Within PBE, GdFePt [Imma] ((001) biaxial strain, ε = +1.2%) is found to have a longest distance from Gd to its first shell of neighbours of 3.342 Å and a strain normal to the (001) plane of -1.215 %.